Calculated properties

TaNbW2C2N2 (Pmm2), +3% biaxial strain in the (001) plane | MACE-MPA-0 (machine-learned potential) | strain-induced change in total energy 39.93 meV/atom | mean in-plane normal stress in the tension-positive convention 19.27 GPa
GeSb2STe3, isolated sheet, uniaxial strain of -1.5% in the sheet plane, transverse to the shortest primitive vector | DFT (PBEsol) | strain-induced change in total energy 1.400 meV/atom | uniaxial stress (tension positive) -1.298 N/m
stishovite (SiO2), uniaxial [110] strain of -1.2% | DFT-LDA | strain-induced change in total energy 2.175 meV/atom | uniaxial stress (tension positive) -7.692 GPa
tetragonal Ti2Ta2NbCo5 (P4/mmm, #123), (110) in-plane biaxial strain of +1.5% | DFT (PBE) (remark: doubtful) | strain-induced change in total energy 2.822 meV/atom
monoclinic Sc4In3N7 (C2/m, #12), uniaxial [010] strain of -2% | SevenNet-l3i5 (machine-learned potential) | strain-induced change in total energy 4.124 meV/atom | uniaxial stress (tension positive) -5.555 GPa
Al3GaAs4 (P-43m), +1.5% biaxial strain in the (111) plane | SevenNet-l3i5 (machine-learned potential) | strain-induced change in total energy 4.199 meV/atom | mean in-plane normal stress in the tension-positive convention 1.866 GPa
orthorhombic ordered Hg0.5Cd0.5Se0.5Te0.5 (Pmm2, #25), (010) in-plane biaxial strain of -3% | Stillinger-Weber (force field) | strain-induced change in total energy 14.45 meV/atom | mean in-plane normal stress in the tension-positive convention -2.518 GPa
tetragonal LiZnPS4 (I-4, #82), (001) in-plane biaxial strain of -4.5% | DFT (PBEsol) | strain-induced change in total energy 8.494 meV/atom | mean in-plane normal stress in the tension-positive convention -1.412 GPa
trigonal InGaAlSb3 (P3m1, #156), (0001) in-plane biaxial strain of +0.5% | AM05 | strain-induced change in total energy 0.310 meV/atom | mean in-plane normal stress in the tension-positive convention 0.487 GPa
MoAl3 (I4/mmm), +1.6% uniaxial strain along [110] | EAM (force field) (remark: doubtful: it relaxed to a cell whose proportions differ from the given one's by over 8%) | strain-induced change in total energy 0.676 meV/atom | uniaxial stress (tension positive) 0.734 GPa
orthorhombic Y3Sc4GaN8 (Pmmm, #47), uniaxial [100] strain of -1% | DFT (r2SCAN) | strain-induced change in total energy 1.352 meV/atom | uniaxial stress (tension positive) -3.446 GPa
monoclinic ordered W0.75Mo0.25Te0.25Se1.75 (Pm, #6), (001) in-plane biaxial strain of -3% | GFN1-xTB (tight binding) (remark: doubtful: it relaxed to a cell whose proportions differ from the given one's by over 8%) | strain-induced change in total energy 17.38 meV/atom | mean in-plane normal stress in the tension-positive convention -4.847 GPa
HfNb3O8 (Cmmm), +1.6% uniaxial strain along [100], other dimensions held | MACE-MPA-0 (machine-learned potential) | strain-induced change in total energy 3.745 meV/atom | uniaxial stress (tension positive) 5.937 GPa
rhombohedral Li8WO6 (R-3, #148), (0001) in-plane biaxial strain of -3% | MACE-MPA-0 (machine-learned potential) | strain-induced change in total energy 11.17 meV/atom | mean in-plane normal stress in the tension-positive convention -6.794 GPa
3C-SiC (F-43m, #216), (111) in-plane biaxial strain of +1% | GFN1-xTB (tight binding) | strain-induced change in total energy 3.407 meV/atom | mean in-plane normal stress in the tension-positive convention 4.763 GPa
TaWC2 (P4/mmm), +3.6% biaxial strain in the (100) plane, other dimensions held | DFT (PBE) (remark: doubtful) | strain-induced change in total energy 61.91 meV/atom
tetragonal KLaMg2O4 (P4/mmm, #123), (001) in-plane biaxial strain of +1.5% | DFT (PBEsol) | strain-induced change in total energy 5.934 meV/atom | mean in-plane normal stress in the tension-positive convention 4.478 GPa
tetragonal ordered ZnS0.5Se0.5 (P-4m2, #115), (001) in-plane biaxial strain of +0.75% | DFT (PBEsol) | strain-induced change in total energy 0.413 meV/atom | mean in-plane normal stress in the tension-positive convention 0.569 GPa
cubic AgTe3 (Im-3m, #229), uniaxial [111] strain of -0.75% | DFT-LDA | strain-induced change in total energy 0.198 meV/atom | uniaxial stress (tension positive) -0.304 GPa
Ga3AsP2O12 (C2), +1.6% biaxial strain in the (100) plane, other dimensions held | DFT (PBEsol) | strain-induced change in total energy 1.928 meV/atom | mean in-plane normal stress in the tension-positive convention 1.425 GPa
α-WB, [110] axis strained by -3%, remaining dimensions unchanged | SevenNet-0 (machine-learned potential) | strain-induced change in total energy 11.08 meV/atom | uniaxial stress (tension positive) -11.71 GPa
SnSiO4 (P2), +2% biaxial strain in the (001) plane, other dimensions held | rigid-ion Morse (force field) | strain-induced change in total energy 1.150 meV/atom | mean in-plane normal stress in the tension-positive convention 0.535 GPa
wurtzite GaAs (P63mc), +1.2% biaxial strain in the (0001) plane | PBE+D3(BJ) | strain-induced change in total energy 3.306 meV/atom | mean in-plane normal stress in the tension-positive convention 1.870 GPa
rhombohedral ordered Sc0.5In0.5N (R-3m, #166), (11-20) in-plane biaxial strain of +3% | DFT (r2SCAN) | strain-induced change in total energy 27.40 meV/atom | mean in-plane normal stress in the tension-positive convention 11.69 GPa